Computed values

When CdAl2SiSb4 in I-42m, No. 121 is calculated with r²SCAN with spin-orbit coupling, the overall share of the valence edge's spins on one axis in r2SCAN is 50 %, the spin splitting at the conduction edge in r2SCAN is 0.000 meV, the linear coefficient of the conduction edge's spin splitting in r2SCAN is 0.11 eV Å, the share of Rashba's pattern in the conduction edge's spins in r2SCAN is 0.00 %, the share of the conduction edge's spins on one axis in r2SCAN is 50 % and the overall share of the conduction edge's spins on one axis in r2SCAN is 50 %.